DFT-PBEsol run on ordered ScGa0.5Al0.5O3 (R3, No. 146), on the lattice of In2GaAlO6 finished: G_Hill = 81.78 GPa, aggregate Young's modulus Y (VRH) = 209.9 GPa, C11 = 298.3 GPa, C12 = 120.6 GPa, C13 = 91.13 GPa
PBEsol0 run on ordered Sc0.25Ga0.25In0.5N (P-42m, No. 111) finished: calculated Eg = 3.07 eV
DFT-PBEsol run on Cs2PtGe2 (P-3m1) finished: calculated Eg = 0.28 eV
DFT (r2SCAN) run on 51R-SiC (R3m) finished: calculated Eg = 2.36 eV; vs measured: SiC (4H, P63mc): band gap 3.26 eV (300 K)
DFT (r2SCAN) run on ordered Zr0.5Ti0.5N (P4/mmm, No. 123) (remark: without LO-TO splitting) finished: ω_max(Γ) = 570 cm⁻¹
DFT (r2SCAN) run on LiWRu2 (Fm-3m, No. 225) finished: density of states within about 0.2 eV of the Fermi energy = 0.677 states/eV per atom, average Fermi velocity = 4.225 10⁵ m/s, G_Hill = 92.10 GPa, aggregate Young's modulus Y (VRH) = 244.4 GPa, C11 = 362.7 GPa, C12 = 171.4 GPa
DFT (r2SCAN) run on rhombohedral Ni3Se2 (R32), -1.5% biaxial strain in the (0001) plane finished: density of states within about 0.2 eV of the Fermi energy = 0.406 states/eV per atom, strain energy per atom = 5.954 meV per atom, average in-plane stress (σxx + σyy)/2 (tensile > 0) = -4.157 GPa
PBE+D3(BJ) run on PTaF8 (Cmmm, No. 65), at 1.5 GPa finished: V/N = 14.2 Å³ per atom
DFT-PBEsol run on ordered Ta0.5Nb0.5Bi (Pc, No. 7) finished: mass per unit volume = 12.85 g cm⁻³, avg. NN distance rNN = 2.846 Å, lattice parameter along the a axis = 5.373 Å, lattice parameter b = 5.374 Å, cell parameter along the c axis = 6.751 Å, ∠(a, c) of the conventional cell = 113.4 degrees
DFT-PBEsol run on HfSnSi2O8 (I-4m2, No. 119) finished: orientationally averaged effective hole mass (harmonic average) = 2.173 mₑ
RPBE run on ordered Mg0.5Zn0.5O (P3m1, No. 156), -1.5% uniaxial strain along [1-100], other dimensions held finished: strain energy per atom = 1.726 meV per atom, uniaxial normal stress (compression negative) = -2.723 GPa
AM05 run on copper(I) chromite (C2/m, No. 12) finished: magnetization M = 0.00 μB per atom